Computed values

formula	symmetry	case	method	result
Sc2InSe	P63/mmc	Pb on the In site, on 1 of 8 sublattice sites	r2SCAN	lattice constant a 3.697 Å; c 15.24 Å; average distance from the dopant site to its 6 nearest neighbors 3.067 Å; lattice volume change on a per-atom basis 0.144 %
Hf6CuGa2	P-62m	Ge on the Ga site, on 1 of 6 sublattice sites	r2SCAN	lattice constant a 7.687 Å; c 3.401 Å; average distance from the dopant site to its 9 nearest neighbors 2.869 Å; lattice volume change on a per-atom basis -0.211 %